Simulation summary

Q: What does r2SCAN+rVV10 give for hexagonal PtS2 (platinum sulfide) (P6_3mc, no. 186)?
A: The average Bader volume of Pt is 15.8 Å³ and the average Bader volume of S is 21.0 Å³.

Task: estimate the r²SCAN result for Ac2MgSnS6 (P21/c).
Answer: average Bader volume of Mg 5.7 Å³, average Bader volume of Ac 24.1 Å³, average Bader volume of Sn 14.2 Å³ and average Bader volume of S 28.6 Å³